First-principles data

A boron substitutional next to a sulfur substitutional (B_Ge–S_Ge) in diamond-cubic germanium (at the measured lattice, charge 0, spin 1/2, about Cs symmetry, nucleus: Ge with 4 Ge at 2.42 to 2.44 Å, 2.42 Å from the atom with the most spin) was studied in PBEsol on HSE06 geometries (remark: rough, as it's sensitive to the k-mesh; the isotropic part lacks core polarization), where its isotropic component of the germanium-73 hyperfine tensor equals 1.03 MHz and its anisotropic ⁷³Ge hyperfine coupling constant b (A∥ = a + 2b) equals -1.25 MHz.